Simulation summary

Within r2SCAN-D4//ωB97X-D3(BJ), the gas-phase dissociative electron attachment e⁻ + Sn(OEt) → Sn⁻ + OEt (remark: not checked against measurements; a structure keeps a stray imaginary mode) is found to have an E_th (thermochemical, 0 K) of 1.68 eV.
the gas-phase ion-pair formation e⁻ + Ni(CO)3(PF3) → Ni(CO)2(PF3)⁻ + CO⁺ + e⁻ was studied in B2GP-PLYP-D3(BJ)//ωB97X-D3(BJ) (remark: not checked against measurements), where its E_th (thermochemical, 0 K) equals 14.48 eV.
the gas-phase dissociative ionization e⁻ + Fe(CO)4(NCMe) → Fe(CO)3(NCMe) + CO⁺ + 2 e⁻ (NCMe: acetonitrile) was studied in r2SCAN-D4//ωB97X-D3(BJ) (remark: not checked against measurements; the double hybrid and the other functionals disagree), where its E_th (thermochemical, 0 K) equals 15.26 eV.
Within B2GP-PLYP-D3(BJ)//ωB97X-D3(BJ), the gas-phase dissociative ionization e⁻ + Si(nPr)Cl3 → Si(nPr)Cl2⁺ + Cl + 2 e⁻ (remark: not checked against measurements) is found to have an E_th (thermochemical, 0 K) of 11.73 eV.
the gas-phase dissociative electron attachment e⁻ + TiF2(OH) → TiF(OH)⁻ + F was studied in B2GP-PLYP-D3(BJ)//ωB97X-D3(BJ) (remark: not checked against measurements; spin-contaminated), where its E_th (thermochemical, 0 K) equals 5.69 eV.
Within r2SCAN-D4//ωB97X-D3(BJ), electron-impact ion-pair formation from gas-phase RuH2Cl giving RuHCl⁺ and H⁻ (remark: not checked against measurements; a species has a lower, rearranged form) is found to have an E_th (thermochemical, 0 K) of 10.26 eV.
Within r2SCAN-D4//ωB97X-D3(BJ), the gas-phase dissociative electron attachment e⁻ + GeMe2(tBu) → GeMe2 + tBu⁻ (remark: not checked against measurements; a structure keeps a stray imaginary mode) is found to have an E_th (thermochemical, 0 K) of 1.86 eV.
Within PBE0-D3(BJ)//ωB97X-D3(BJ), the SH⁻ + CF3 fragmentation channel in DEA to gaseous CF3SH (parent molecule: trifluoromethanethiol) (remark: not checked against measurements) is found to have an E_th (thermochemical, 0 K) of 0.98 eV.
Within B2GP-PLYP-D3(BJ)//ωB97X-D3(BJ), the gas-phase dissociative ionization e⁻ + IrO2(OH) → IrO(OH) + O⁺ + 2 e⁻ (remark: not checked against measurements) is found to have an E_th (thermochemical, 0 K) of 18.39 eV.
the AlH⁻ + Cl dissociation channel of electron attachment to an isolated AlHCl molecule was studied in B2GP-PLYP-D3(BJ)//ωB97X-D3(BJ) (remark: not checked against measurements), where its E_th (thermochemical, 0 K) equals 3.54 eV.
electron-impact dissociative attachment of SO2Br gas forming SOBr and O⁻ was studied in PBE0-D3(BJ)//ωB97X-D3(BJ) (remark: not checked against measurements), where its E_th (thermochemical, 0 K) equals 2.34 eV.
Within B2GP-PLYP-D3(BJ)//ωB97X-D3(BJ), electron-impact ion-pair formation from gas-phase WF5(OH) giving WF4(OH)⁺ and F⁻ (remark: not checked against measurements) is found to have an E_th (thermochemical, 0 K) of 9.91 eV.
Within PBE0-D3(BJ)//ωB97X-D3(BJ), the gas-phase electron-impact dissociative ionization IrBr2 + e⁻ → Br⁺ + IrBr + 2e⁻ (remark: not checked against measurements; includes a large, rough spin-orbit shift) is found to have an E_th (thermochemical, 0 K) of 15.24 eV.
dissociative ionization of gas-phase ReOF4 by electron impact to give ReOF3⁺ + F + 2e⁻ was studied in ωB97M-V//ωB97X-D3(BJ) (remark: not checked against measurements), where its E_th (thermochemical, 0 K) equals 14.38 eV.
the gas-phase dissociative electron attachment e⁻ + PCl2(NHMe) → PCl2⁻ + NHMe was studied in B2GP-PLYP-D3(BJ)//ωB97X-D3(BJ) (remark: not checked against measurements), where its E_th (thermochemical, 0 K) equals 1.75 eV.
the gas-phase dissociative ionization e⁻ + AlMe2(tBu) → AlMe2 + tBu⁺ + 2 e⁻ was studied in CCSD(T)//ωB97X-D3(BJ) (remark: not checked against measurements), where its E_th (thermochemical, 0 K) equals 9.82 eV.
the gas-phase dissociative ionization e⁻ + Rh(Me-amd)(C2H4)2 → Rh(C2H4)2 + Me-amd⁺ (rearranged) + 2 e⁻ (Me-amd: N,N'-dimethylacetamidinato) was studied in B2GP-PLYP-D3(BJ)//ωB97X-D3(BJ) (remark: not checked against measurements), where its E_th (thermochemical, 0 K) equals 11.68 eV.
the S⁺ + Al + 2e⁻ channel in the electron ionization of gas-phase AlS was studied in B2GP-PLYP-D3(BJ)//ωB97X-D3(BJ) (remark: not checked against measurements), where its E_th (thermochemical, 0 K) equals 14.40 eV.
the SnH2(NH2)⁻ + H dissociation channel of electron attachment to an isolated SnH3(NH2) molecule was studied in r2SCAN-D4//ωB97X-D3(BJ) (remark: not checked against measurements), where its E_th (thermochemical, 0 K) equals 1.23 eV.
Within ωB97M-V//ωB97X-D3(BJ), the gas-phase dissociative ionization e⁻ + Ge(SMe)4 → Ge(SMe)3 + SMe⁺ + 2 e⁻ (remark: not checked against measurements) is found to have an E_th (thermochemical, 0 K) of 12.30 eV.
the gas-phase electron-impact dissociative ionization IrH2F + e⁻ → F⁺ + IrH2 + 2e⁻ was studied in CCSD(T)//ωB97X-D3(BJ) (remark: not checked against measurements), where its E_th (thermochemical, 0 K) equals 21.33 eV.
the gas-phase dissociative electron attachment e⁻ + MoCp2(OMe)2 → MoCp(OMe)2⁻ + Cp was studied in r2SCAN-D4//ωB97X-D3(BJ) (remark: not checked against measurements), where its E_th (thermochemical, 0 K) equals 1.53 eV.
the gas-phase dissociative ionization e⁻ + GaMe2(NiPr2) → GaMe(NiPr2)⁺ + CH3 + 2 e⁻ was studied in PBE0-D3(BJ)//ωB97X-D3(BJ) (remark: not checked against measurements), where its E_th (thermochemical, 0 K) equals 8.60 eV.
the gas-phase dissociative ionization e⁻ + BMeBr → BMe + Br⁺ + 2 e⁻ was studied in PBE0-D3(BJ)//ωB97X-D3(BJ) (remark: not checked against measurements), where its E_th (thermochemical, 0 K) equals 15.35 eV.
the gas-phase dissociative electron attachment e⁻ + Mg(OH)(OEt) → Mg(OH) + OEt⁻ was studied in PBE0-D3(BJ)//ωB97X-D3(BJ) (remark: not checked against measurements), where its E_th (thermochemical, 0 K) equals 2.28 eV.
the C⁺ + N + 2e⁻ channel in the electron ionization of gas-phase CN (parent molecule: cyano radical) was studied in B2GP-PLYP-D3(BJ)//ωB97X-D3(BJ) (remark: not checked against measurements), where its E_th (thermochemical, 0 K) equals 18.78 eV.
Within ωB97M-V//ωB97X-D3(BJ), the gas-phase ion-pair formation e⁻ + Ru(CO)3(PMe3) → Ru(CO)3⁻ + PMe3⁺ + e⁻ (remark: not checked against measurements) is found to have an E_th (thermochemical, 0 K) of 8.26 eV.
the gas-phase ion-pair formation e⁻ + TiClBr → TiBr⁺ + Cl⁻ + e⁻ was studied in B2GP-PLYP-D3(BJ)//ωB97X-D3(BJ) (remark: not checked against measurements), where its E_th (thermochemical, 0 K) equals 8.48 eV.
electron-impact ion-pair formation from gas-phase Mo(O2CH) giving Mo⁺ + O2CH⁻ was studied in r2SCAN-D4//ωB97X-D3(BJ) (remark: not checked against measurements), where its E_th (thermochemical, 0 K) equals 7.67 eV.
the gas-phase ion-pair formation e⁻ + Si(vinyl)F3 → Si(vinyl)F2⁺ + F⁻ + e⁻ was studied in ωB97M-V//ωB97X-D3(BJ) (remark: not checked against measurements), where its E_th (thermochemical, 0 K) equals 11.02 eV.
Within CCSD(T)//ωB97X-D3(BJ), electron-impact dissociative attachment of HONO gas forming N(OH) and O⁻ (parent molecule: nitrous acid) (remark: not checked against measurements) is found to have an E_th (thermochemical, 0 K) of 4.05 eV.
dissociative ionization of gas-phase MoO2H2 by electron impact to give Mo(O)H2⁺ + O + 2e⁻ was studied in ωB97M-V//ωB97X-D3(BJ) (remark: not checked against measurements), where its E_th (thermochemical, 0 K) equals 14.61 eV.